Task: estimate the r2SCAN result for W2CoNi4 (space group C2/m).
Answer: density ρ 13.22 g cm⁻³, signed distance to the hull of all other phases (positive above) 82 meV/atom, atomization energy per atom 5.58 eV atom⁻¹ and density of states at the Fermi level 0.90 per eV per atom

Q: What does r²SCAN+U, of the electrons alone, at long wavelengths give for Ti4Cu3Li2K3O12 (space group C2/m, No. 12)?
A: The double refraction is 0.221 and the refraction index is 2.217.

Task: estimate the r2SCAN result for Fe4V2GeSi (space group Pmmm, No. 47).
Answer: bulk elastic modulus 171 GPa

Q: What does r2SCAN give for OsTaP (space group F-43m, No. 216)?
A: The E_f is -0.01 eV atom⁻¹.

Task: estimate the DD-r²SCANH with spin-orbit coupling result for KTaB2O6 (space group R-3, No. 148).
Answer: excess of the smallest direct bandgap over the fundamental bandgap at the DD-r2SCANH level 0.00 eV

Q: What does r2SCAN give for PbHgSc (space group F-43m, No. 216)?
A: The net spin moment is 0.00 Bohr magnetons per atom.

Q: What does r²SCAN+rVV10 give for AuScO2 (space group R-3m)?
A: The modulus of elasticity in shear is 43 GPa and the Young's modulus E is 118 GPa.

Q: What does r2SCAN give for Sc2TcNi (space group P4/mmm)?
A: The E_f is -0.30 eV atom⁻¹.